DFT results

r²SCAN+rVV10 predicts that the reaction O-H* + Ru(EtCp)2 → O-Ru(EtCp)* + EtCpH (Ru(EtCp)2 = bis(ethylcyclopentadienyl)ruthenium) at a full inhibitor layer of methanesulfonic acid (bound by MeSO3H + OH* → CH3SO3* + H2O; 3.4 per nm²), less one molecule per cell, on amorphous SiO2 with 4.1×10¹⁴ OH/cm² (lateral cell area: 1.45 nm²) (remark: not checked against measurements; from a constrained structure, not a true saddle; one patch of a glass that a learned potential made; the slab has a lower form) has a saddle-point energy relative to the isolated reactants of 2.06 eV and an activation energy from the adsorbed state of 2.93 eV.